DFT-PBEsol gives hexagonal Zr₃Mn₃Ge₂Si (No. 189) a C13 of 67.31 GPa, a C33 of 151.8 GPa, a C44 of 115.7 GPa, a maximum local spin moment of 2.310 μB, a Poisson's ratio (Voigt–Reuss–Hill average) of 0.175 and an aggregate compressional wave velocity VP of 5.250 km s⁻¹.